According to LDA, a (001) slab of BiF₂Cl (ca. 14 Å thick, in the ordered crystal's own setting, outermost F sites occupied by H) has a VBM depth below vacuum of 5.97 eV.
According to PET-OMAD-S (machine-learned potential), the point defect Al(Cd) in Pb₂CdSn₃S₆ (space group P1̄, no. 2) (substituted fraction x = 1/4) has a ΔE_sub of -0.53 eV.
At the v2-sregTM level, the (110) surface of ZrAg4 (space group I4/m) (13.9 Å film) shows a mean density of states in a window of roughly ±0.2 eV centred on EF of 0.435 states/eV per atom.
According to r2SCAN+rVV10+SOC, LaTlI (space group P3̄m1, no. 164) has an effective mass of electrons of 0.75 m₀.
According to GW (G₀W₀@PBEsol), the point defect Tl(In) (site 2 of 2) in CsYIn₂Cl₆ (space group R3, no. 146) (substituted fraction x = 1/6) has a theoretical widest DOS gap near the Fermi level EF of 5.095 eV and a theoretical electronic gap between occupied and empty levels of 5.095 eV.
At the r²SCAN level, Rh substituting for Ga (site 2 of 2) in monoclinic Ga2S3 (space group Cc) (1 in 12) shows a ΔE_sub of 2.80 eV.
At the PET-OMAD-S (machine-learned potential) level, ordered In₀.₂₅Al₀.₁₂₅Ga₀.₆₂₅P₀.₇₅Sb₀.₂₅ (space group Cm, no. 8) shows an average volume per atom of 23.5 Å3/atom.
At the HSE06 level, the La₆CuSe₅ (010) surface (space group C2/m, no. 12) (slab thickness = 6.4 Å) shows a mean density of states in a window of roughly ±0.2 eV centred on EF of 0.490 states/eV per atom.
At the LDA level, MoFe₂Al (space group Fm3̄m, no. 225) (remark: not the ground state) shows a theoretical bandgap energy of 0.00 eV.
At the PBEsol level, Al5GaN2P3As (space group Cm) shows an average volume per atom of 16.9 Å3/atom.
According to r2SCAN+rVV10, the point defect Ni(Ge) in Zr₄Co₇Ge₆ (space group Im3̄m, no. 229) (substituted fraction x = 1/12) has a mean density of states in a window of roughly ±0.4 eV centred on EF of 0.481 states/eV per atom.
According to HISS+SOC, the RuSeTe (100) surface (space group P2₁/c, no. 14) (slab thickness = 12.3 Å) has a VBM depth below vacuum of 5.43 eV.
According to r2SCAN-L, ordered PtS₀.₅Te₁.₅ (space group C2/m, no. 12) (remark: doubtful: it includes the strain energy of another functional's geometry) has an E_form of -0.35 eV per atom.
According to PBEsol, the (010) surface of Pb2SSe (space group Fmmm) (15.0 Å film) has a specific surface energy of 0.25 J/m².
According to HSE06, the point defect Cu(Pd) in SrPdBi₂O₆ (space group R3, no. 146) (substituted fraction x = 1/4) has a theoretical electronic gap between occupied and empty levels of 0.998 eV, a M_tot per cell of 1 μ_B and a largest atomic spin magnetic moment of 0.984 μ_B.
According to HISS+SOC, the (100) surface of In5As4Sb (space group Imm2) (6.6 Å film) has an electron affinity (EA) of 4.34 eV.
According to r²SCAN, the neutral point defect Va(Hf) in ordered Hf₀.₅Ti₀.₅MoN₂ (space group C2/m, no. 12) (simulation box of 32 atoms) has a mean outward NN displacement Δr around the defect of 0.098 Å and a displacement d_max of the most displaced host atom of 0.196 Å.
According to LDA, the Hf₃Ir₂CuAl₃ (101̄0) surface (space group P6̄2m, no. 189) (slab thickness = 12.4 Å) (remark: doubtful) has a mean density of states in a window of roughly ±0.2 eV centred on EF of 0.568 states/eV per atom.
According to rVV10, an atomically thin sheet of HfMoSn₃Se₁₀ (space group Cm, no. 8) (1L) has a cleaving energy of 0.40 J/m².
At the r²SCAN level, the BaAu₂ZnIn (100) surface (space group I4̄m2, no. 119) (slab thickness = 4.5 Å) shows a ⟨dNN⟩ of 2.766 Å, a height difference between the highest and lowest nuclei in the film of 2.951 Å and a min. internuclear distance of 2.585 Å.
At the r²SCAN level, BaN₃Cl (space group P2₁/m, no. 11) shows an E_form of -1.08 eV per atom.
At the PBEsol level, Ti₂AgAu₃ (space group Imma, no. 74) shows a mean density of states in a window of roughly ±0.4 eV centred on EF of 0.494 states/eV per atom.
At the HSE06 level, ZnGa₂GeO₆ (space group P3̄m1, no. 164) shows a theoretical widest DOS gap near the Fermi level EF of 1.317 eV and a theoretical electronic gap between occupied and empty levels of 1.317 eV.
According to AK13, a neutral O vacancy (next to 4 Ni and 2 Zn) in Ni4ZnO5 (space group C2/m) (30-atom cell) (remark: not the ground state) has a M_tot per cell of 22 μ_B and a largest atomic spin magnetic moment of 1.671 μ_B.